DFT results

- BaMgSi (space group No. 129): WC (remark: doubtful: it includes the strain energy of another functional's geometry) formation energy -0.43 eV per atom
- Mn2Fe2Co10NiPd (space group No. 139): GGA-PBEsol formation energy 0.06 eV per atom
- Be3ZnSTe2Se (space group Cm): r2SCAN+rVV10 formation energy -0.69 eV per atom
- HfTi4N5 (space group No. 166): LAK (remark: doubtful: it includes the strain energy of another functional's geometry) formation energy -1.81 eV per atom